{"compound": "V_Ge near the interface of a pseudomorphic Si0.5Ge0.5 epilayer on Si(001)", "system": "in the Si0.5Ge0.5, 7.8 Å away from interface 1, site bonded to 2 germanium and 2 silicon atoms", "method": "TASK", "remark": "one site in one model; a nearby site is lower; a lower state of another sort isn't counted; the same calculation in HSE06 missed its lab check", "0/-1 CTL relative to the Si0.5Ge0.5 VBM [eV]": 0.21, "-1/-2 CTL relative to the Si0.5Ge0.5 VBM [eV]": 0.27}
{"compound": "a Ge dangling bond (backed by two Si and one Ge) near the interface of SiO2 on relaxed Si0.5Ge0.5(001)", "system": "0.9 Å into the Si0.5Ge0.5 from interface 1", "method": "HSE06", "remark": "one site in one model; this method failed its lab check on Si and SiC", "0/-1 CTL relative to the Si0.5Ge0.5 VBM [eV]": 0.30}